Calculated properties

crystal  space group  case  method  ΔE relative to the R3m ordered structure (50% unlike pairs) [meV atom⁻¹]
TiSi<sub>3</sub>O<sub>8</sub>  R-3m, rhombohedral  R-3m order with 50% unlike pairs  rigid-ion Morse (force field)  -0.013